{"formula": "monoclinic InGaZnO4", "sg": "P2/m, #10", "case": "Al incorporated on the Zn sublattice neighboring an In vacancy defect (Al(Zn)–Vac(In)), Ga and Zn ordered in rows, charge -1, spin 1/2, on the In site with 6 O at a mean 2.19 Å, about Cs symmetry, nucleus: Zn with 5 O at 1.96 to 2.22 Å, 2.02 Å from the atom with the most spin", "xc": "DFT-HSE06", "remark": "the isotropic part lacks core polarization", "isotropic ⁶⁷Zn hyperfine coupling a [MHz]": -17.1, "axial ⁶⁷Zn hyperfine coupling b (A∥ = a + 2b) [MHz]": 1.88}
{"formula": "B4 ZnO", "case": "In incorporated on the Zn sublattice neighboring a Zn vacancy defect (In(Zn)–Vac(Zn)), charge +1, spin 1, about Cs symmetry, nucleus: Zn with 4 O at 1.93 to 2.02 Å, 2.02 Å from the atom with the most spin, mean of 2 alike", "xc": "PBEsol on HSE06 geometries", "remark": "the isotropic part lacks core polarization", "isotropic ⁶⁷Zn hyperfine coupling a [MHz]": -7.37, "axial ⁶⁷Zn hyperfine coupling b (A∥ = a + 2b) [MHz]": 1.05}